Computed values

At the DFT-r2SCAN level, the (100) TaNb3N4 surface (Imm2, #44) (4.4 Å slab) (remark: doubtful: it includes the strain energy of another functional's geometry) shows a surface energy of 2.78 J/m².

According to RPBE+D3, the (100) surface of In2AlAs3 (I-4m2) (4.3 Å film) (remark: doubtful: it includes the strain energy of another functional's geometry) has a surface energy of 0.57 J/m².

At the PET-OMAD-S (machine-learned potential) level, the (11-20) Ga2NP surface (P3m1, #156) (5.3 Å slab) shows a surface energy of 0.69 J/m².

At the DFT-PBE level, the (010) CdZnO2 surface (Pmc21, #26) (12.1 Å slab) shows a surface energy of 0.74 J/m².

According to PET-OMat-S+D3(BJ) (machine-learned potential), the (010) surface of HfPdSi (Pnma) (5.8 Å film) has a surface energy of 2.72 J/m².

At the PBE+D3 level, the (11-20) surface of Cd2SeTe (R3m) (6.7 Å film) (remark: doubtful: it includes the strain energy of another functional's geometry) shows a surface energy of 0.41 J/m².

According to r²SCAN+rVV10, the (110) TiVCN surface (P4/mmm, #123) (4.1 Å slab) (remark: doubtful: it includes the strain energy of another functional's geometry) has a surface energy of 1.84 J/m².

According to DFT-PBE, the (001) surface of ZrGe (Pnma) (10.8 Å film) has a surface energy of 1.33 J/m².

At the DFT-PBE level, the (001) surface of AgFeAs (P4/nmm) (18.3 Å film) (remark: doubtful) shows a surface energy of 0.68 J/m².

According to DFT-PBE, the (110) surface of B2 ScCd (Pm-3m) (12.3 Å film) (remark: doubtful: it includes the strain energy of another functional's geometry) has a surface energy of 1.12 J/m².

According to DFT-PBE, the (100) surface of Cu2Sb-type MnAlGe (P4/nmm) (3.8 Å film) (remark: doubtful: it includes the strain energy of another functional's geometry) has a surface energy of 1.35 J/m².

At the DFT (LDA) level, the (100) PtZnAl4 surface (I422, #97) (9.2 Å slab) shows a surface energy of 1.29 J/m².